DFT results

| crystal | symmetry | functional | remark | result | expt. |
|---|---|---|---|---|---|
| Pt1 Ru1 W2 | Cmmm | PBEsol | - | VRH Poisson's ratio 0.282; longitudinal wave speed cL in a polycrystal 5.463 km s⁻¹; aggregate shear-wave velocity VS 3.011 km s⁻¹; elastic-constant Debye temperature TD 407.2 K | - |
| CaYSb | P4/nmm | PBEsol | - | VRH Poisson's ratio 0.237; longitudinal wave speed cL in a polycrystal 4.287 km s⁻¹; aggregate shear-wave velocity VS 2.516 km s⁻¹; elastic-constant Debye temperature TD 270.4 K | - |
| Sc3CPb | Pm-3m | PBEsol | - | VRH Poisson's ratio 0.188; longitudinal wave speed cL in a polycrystal 5.798 km s⁻¹; aggregate shear-wave velocity VS 3.595 km s⁻¹; elastic-constant Debye temperature TD 447.5 K | - |
| Na1 P1 Sr1 | F-43m | PBEsol | - | VRH Poisson's ratio 0.264; longitudinal wave speed cL in a polycrystal 4.681 km s⁻¹; aggregate shear-wave velocity VS 2.650 km s⁻¹; elastic-constant Debye temperature TD 287.9 K | - |
| Mo5 V3 | Im-3m | r²SCAN | - | VRH Poisson's ratio 0.339; longitudinal wave speed cL in a polycrystal 6.413 km s⁻¹; aggregate shear-wave velocity VS 3.162 km s⁻¹; elastic-constant Debye temperature TD 431.4 K | - |
| C1 Si1 Y3 | Pm-3m | PBEsol | - | VRH Poisson's ratio 0.200; longitudinal wave speed cL in a polycrystal 6.199 km s⁻¹; aggregate shear-wave velocity VS 3.796 km s⁻¹; elastic-constant Debye temperature TD 449.3 K | - |
| Nb3 Pd1 | Pm-3n | PBEsol | - | VRH Poisson's ratio 0.333; longitudinal wave speed cL in a polycrystal 5.662 km s⁻¹; aggregate shear-wave velocity VS 2.835 km s⁻¹; elastic-constant Debye temperature TD 368.8 K | - |
| Ca1 H6 Ir1 Rb1 | F-43m | HSE06 | - | VRH Poisson's ratio 0.389; longitudinal wave speed cL in a polycrystal 3.270 km s⁻¹; aggregate shear-wave velocity VS 1.396 km s⁻¹; elastic-constant Debye temperature TD 200.3 K | - |
| Cu1 Ni1 V6 | Pm-3 | PBEsol | - | VRH Poisson's ratio 0.300; longitudinal wave speed cL in a polycrystal 6.854 km s⁻¹; aggregate shear-wave velocity VS 3.662 km s⁻¹; elastic-constant Debye temperature TD 526.3 K | - |
| hcp calcium metal | P63/mmc | PBEsol | doubtful | VRH Poisson's ratio 0.286 | Ca (Fm-3m): Poisson's ratio = 0.31 (348 K) |
| Ag1 Cs2 F6 Rh1 | Fm-3m | BLYP | - | VRH Poisson's ratio 0.337; longitudinal wave speed cL in a polycrystal 3.413 km s⁻¹; aggregate shear-wave velocity VS 1.692 km s⁻¹; elastic-constant Debye temperature TD 212.1 K | - |
| calcium fluosilicate | Fm-3m | HSE06 | - | VRH Poisson's ratio 0.313; longitudinal wave speed cL in a polycrystal 6.569 km s⁻¹; aggregate shear-wave velocity VS 3.429 km s⁻¹; elastic-constant Debye temperature TD 459.0 K | - |
| Zn2PbO4 | Fd-3m | HSE12 | - | VRH Poisson's ratio 0.368; longitudinal wave speed cL in a polycrystal 5.328 km s⁻¹; aggregate shear-wave velocity VS 2.437 km s⁻¹; elastic-constant Debye temperature TD 356.9 K | - |
| Ba2AlSi | Amm2 | PBEsol | - | VRH Poisson's ratio 0.259; longitudinal wave speed cL in a polycrystal 3.408 km s⁻¹; aggregate shear-wave velocity VS 1.942 km s⁻¹; elastic-constant Debye temperature TD 200.7 K | - |
| Cd1 Fr1 I3 | Pm-3m | PET-MAD-S 1.6 (machine-learned potential) | - | VRH Poisson's ratio 0.278; longitudinal wave speed cL in a polycrystal 2.557 km s⁻¹; aggregate shear-wave velocity VS 1.419 km s⁻¹; elastic-constant Debye temperature TD 134.6 K | - |
| sodium hexafluorotantalate | Fm-3m | LDA | - | VRH Poisson's ratio 0.352 | - |